Simulation summary

crystal; case; method; remark; result
isolated Li⁰–Cs⁰ atom pair; lowest-energy state found, zero impact parameter, as a function of c.m. collision energy; scalar-relativistic r2SCAN; not checked against measurements; "distance of closest approach (at 1 eV) 2.358 Å; distance of closest approach (at 3 eV) 1.908 Å; distance of closest approach (at 10 eV) 1.495 Å; distance of closest approach (at 30 eV) 1.149 Å; distance of closest approach (at 100 eV) 0.801 Å; distance of closest approach (at 300 eV) 0.558 Å"
rock salt-type GaN:Li,Nb (8.33% Li, 8.33% Nb, relative to all cations); unstressed, disorder represented by a single Ga₄₀Li₄Nb₄N₄₈ quasirandom cell; r2SCAN+rVV10; -; "effective coordination number of N 5.8; mean bond length of N 2.108 Å"